{"compound": "Zr4NO", "space_group": "Pmmm", "method": "r2SCAN", "electronic density of states near the Fermi level (within about 0.4 eV) [states/eV per atom]": 0.445, "E − E(I41md ordering) [meV/atom]": 1.770}